DFT results

We ran PBEsol on RbCaVI₂Cl₄ in C2 (ferromagnetic (010) planes stacked antiferromagnetically) and found that its volume is 33 Å³ per atom. When Pd7Hg in Fm-3m is calculated with PET-MAD-S 1.6 (machine-learned potential), the volume is 16 Å³ per atom. When Au2PSe in R-3m is calculated with HISS, the volume is 18 Å³ per atom. We ran r2SCAN on Ni₃Ga in I4/mmm (+1.5% [110] uniaxial strain) and found that its volume is 11 Å³ per atom.